DFT results

HSE06 run on trigonal TiSi2S6 (space group P-31m) finished: shear modulus (Hill average) = 68.47 GPa, Young's modulus (Hill average) = 171.0 GPa, elastic constant C11 = 212.9 GPa, elastic constant C12 = 79.71 GPa, elastic constant C13 = 69.40 GPa, elastic constant C33 = 168.1 GPa
PBEsol+SOC run on rhombohedral Sb (space group R-3m), -1% equibiaxial strain in (11-20) finished: energy relative to the unstrained cell = 1.685 meV/atom, mean in-plane stress, positive in tension = -0.909 GPa